Calculated properties

formula & symmetry & system & theory & remark & result \\
\hline
As4LaPd4Sr3 & C2/m, No. 12 & - & vdW-DF & doubtful: it includes the strain energy of another functional's geometry & energy of mixing ΔE_mix (reference states: LaPdAs and SrPdAs, both in space group P63/mmc) -6.838 meV atom⁻¹ \\
O6Ru2Sr(10-11) surface & P-31m, No. 162 & 13.5 Å slab & HSE06 & doubtful: it includes the strain energy of another functional's geometry & surface energy σ 0.20 J/m^2 \\
Ag3Al5 & P4mm & Ge substituting for Al (site 5 of 5), 1 in 20 & r2SCAN+rVV10 & - & substitution energy E_sub 0.69 eV \\
GaIn3SSe3 & Pm, No. 6 & nanosheet, 2 ML & HSE06+D3(BJ) & - & calculated Eg^dir 2.004 eV; reciprocal of the direction-averaged inverse hole effective mass 5.499 m_e \\
Al5BaSc4(110) surface & P4/mmm, No. 123 & 9.8 Å slab & rev-vdW-DF2 & doubtful: it includes the strain energy of another functional's geometry & surface energy σ 1.07 J/m^2 \\
AgAu5Cu10 & Immm, No. 71 & - & EAM (force field) & - & polycrystalline shear modulus in the Voigt-Reuss-Hill approximation 24.52 GPa; polycrystalline Young's modulus (Hill) 68.82 GPa; frequency of the highest optical mode at Γ in the computed cell 212.6 cm^-1; energy of mixing ΔE_mix (reference states: Au3Cu5 and Ag3Cu5, both in space group Cmmm) -2.191 meV atom⁻¹; isotropic Poisson ratio (VRH) 0.404; longitudinal wave velocity of the polycrystalline aggregate 3.434 km s⁻¹ \\
ordered AlP0.4As0.6(100) surface & C2, No. 5 & 17.7 Å slab & HISS+SOC & - & E_vac − E_VBM 5.54 eV \\
CuGaIrZn(100) surface & I-4m2, No. 119 & 9.5 Å slab & r²SCAN & - & mean nearest-neighbour (NN) spacing 2.536 Å; geometric slab thickness excluding atomic radii 8.080 Å; minimum interatomic distance 2.437 Å \\
FeRhTi4(110) surface & P4/mmm, No. 123 & 4.2 Å slab & vdW-DF2 & doubtful & density of states within about 0.2 eV of the Fermi energy 1.544 states/eV per atom \\
Mn3Si4V9 & Pm-3m, No. 221 & - & MACE-MPA-0 (machine-learned potential) & - & bulk modulus B0 184 GPa \\
Na5InO4 & Pmmn & (010) surface, 15.2 Å film & HSE06 & - & E_vac − E_VBM 4.44 eV \\
δ′-NTi2 & - & tungsten substitutional on titanium, sublattice concentration 1/20 & r²SCAN & - & length of lattice vector a 4.133 Å; cell length c 8.804 Å; average distance from the dopant site to its 3 nearest neighbors 2.100 Å; volume change per atom -0.321 % \\
Mg2N2Zn(110) surface & I4/mmm, No. 139 & 11.1 Å slab & LDA & doubtful: the cell isn't fully relaxed & E_vac − E_VBM 4.46 eV \\
CuLaO3 & Imma, No. 74 & neutral oxygen vacancy (5-fold site), 40-atom cell, chemical potentials of the pure elements & MACE-MPA-0 (machine-learned potential) & - & defect formation energy 1.40 eV \\
Ca2Ni & Cmcm, No. 63 & - & r²SCAN & - & density of states within about 0.2 eV of the Fermi energy 0.696 states/eV per atom \\
B3TaTi(001) surface & Cmcm, No. 63 & 9.2 Å slab & r²SCAN & - & work function φ 4.27 eV \\